When ScHfZr2N [Cmc21] is calculated with DFT (PBEsol), the mean distance from Hf to its 2 nearest neighbours is 2.156 Å.